Calculated properties

oxidation of the Si-Si bond in the silicon cluster model Si(SiH3)F2-SiH3 by H2O2 in aqueous solution, multistep oxidation in 1 M etchant with 2 extra explicit solvent waters by r2SCAN-D4/SMD//B3LYP-D4 (remark: this method missed its lab check; in ωB97M-V/SMD it lies below a neighboring minimum, so is no barrier from that side) → Gibbs energy of the first transition state relative to the separated reactants (Si-O forms and H transfer, 25 °C) 26.3 kJ/mol
hydrolytic cleavage of Si(CH3)2(OH)-OSiH3 (model cluster for low-k SiOCH) at its Si–O bond with the aid of NH3 in aqueous medium, with 3 extra explicit water molecules and 1 M etchant, via an associative route by ωB97M-V/SMD//B3LYP-D4 (remark: this method missed its lab check; in ωB97M-V/SMD it lies below a neighboring minimum, so is no barrier from that side) → Gibbs energy of the first transition state relative to the separated reactants (Si-O forms and H transfer, 25 °C) 79.8 kJ/mol
the aqueous cleavage of the Ti-N bond of Ti(OH)3-NH2 (a cluster model of the oxidised surface of a nitride of Ti) by HO2⁻ (keeping its O-O bond), 3 further explicit waters, etchant at 1 mol/L, a path on which the metal first binds the new group by LC-ωPBE-D3(BJ)/SMD//B3LYP-D4 (remark: this method missed its lab check; includes the metal's uptake of water; the metal may hold too few waters) → Gibbs energy of the first transition state relative to the separated reactants (Ti-O forms and 2 H transfers, 25 °C) -14.8 kJ/mol, Gibbs energy of the second transition state relative to the separated reactants (Ti-N breaks, 25 °C) -25.9 kJ/mol, Gibbs energy of the product complex relative to the separated reactants (25 °C) -68.2 kJ/mol
the aqueous cleavage of the Ge-Ge bond of GeH2-Ge on an edge of a ten-atom cage cut from germanium and capped with H, as on a (100) face (a cluster model of germanium) by HF2⁻, 3 further explicit waters, etchant at 1 mol/L, direct path with no adduct by LC-ωPBE-D3(BJ)/SMD//B3LYP-D4 (remark: this method missed its lab check; no saddle was found, so a constrained structure stands in for it) → Gibbs energy of the first transition state relative to the separated reactants (Ge-F forms, Ge-Ge breaks and 2 H transfers, 25 °C) 172.9 kJ/mol
peroxyacetic acid/HF oxidation of the Si-Si bond in the silicon cluster model SiH(SiH3)F-SiH3, in water, 3 more explicit waters, c(etchant) = 1 mol/L, etchant preassembled, oxidation in multiple steps by ωB97M-V/SMD//B3LYP-D4 (remark: this method missed its lab check; in ωB97M-V/SMD it lies below a neighboring minimum, so is no barrier from that side) → Gibbs energy of the first transition state relative to the separated reactants (Si-O forms and H transfer, 25 °C) 38.2 kJ/mol
the aqueous cleavage of the Al-O bond of Al(OH)2(H2O)-OAl(OH)2(H2O) (a cluster model of Al2O3) by H2PO4⁻, 3 further explicit waters, etchant at 1 mol/L, a path on which the metal first binds the new group by PBE0-D3(BJ)/SMD//B3LYP-D4 (remark: this method missed its lab check; includes the metal's uptake of water; the metal may hold too few waters; forms with a further bridge, which can be much lower, were left out) → Gibbs energy of the first transition state relative to the separated reactants (Al-O forms and H transfer, 25 °C) -8.4 kJ/mol, Gibbs energy of the second transition state relative to the separated reactants (Al-O breaks, 25 °C) -28.5 kJ/mol
SiF3–NHSi(CH3)3 + H3O⁺(aq) (Si–N acid hydrolysis, SiCN cluster model), with 3 extra explicit water molecules and 1 M etchant, via an associative route by PBE0-D3(BJ)/SMD//B3LYP-D4 (remark: this method missed its lab check; in ωB97M-V/SMD it lies below a neighboring minimum, so is no barrier from that side; probably too high, as the hydronium must stay beside the bond) → Gibbs energy of the first transition state relative to the separated reactants (Si-O forms, 25 °C) 49.5 kJ/mol, Gibbs energy of the second transition state relative to the separated reactants (H transfer, 25 °C) 44.5 kJ/mol
cleavage of the Ge-H bond of Ge(GeH3)3-H (a cluster model of germanium) by OH⁻ with N(CH3)4⁺ in aqueous solution, 3 extra explicit H2O, [preassociated etchant] = 1 M, direct route, no adduct by ωB97M-V/C-PCM//B3LYP-D4 (remark: this method missed its lab check; no saddle was found, so a constrained structure stands in for it; in ωB97M-V/SMD it lies below a neighboring minimum, so is no barrier from that side) → Gibbs energy of the first transition state relative to the separated reactants (Ge-O forms and Ge-H breaks, 25 °C) 120.5 kJ/mol
the aqueous cleavage of the Si-Si bond of Si(SiH3)F2-SiH3 (a cluster model of silicon) by F⁻, no further explicit waters, etchant at 1 mol/L, associative path by ωB97M-V/SMD//B3LYP-D4 (remark: this method missed its lab check; no saddle was found, so a constrained structure stands in for it; with so few waters the separated reactants lie too high, so the etchant seems too reactive) → Gibbs energy of the first transition state relative to the separated reactants (Si-F forms, 25 °C) 17.1 kJ/mol, Gibbs energy of the second transition state relative to the separated reactants (Si-Si breaks, 25 °C) -27.6 kJ/mol
wet-chemical Ge-Si bond oxidation in SiGe (GeH(OH)2-SiH3 cluster) by aqueous H2O2 containing HCl, 3 more explicit waters, c(etchant) = 1 mol/L, etchant preassembled, oxidation in multiple steps by ωB97M-V/SMD//B3LYP-D4 (remark: this method missed its lab check; in ωB97M-V/SMD it lies below a neighboring minimum, so is no barrier from that side) → Gibbs energy of the first transition state relative to the separated reactants (Si-O forms and 2 H transfers, 25 °C) 45.9 kJ/mol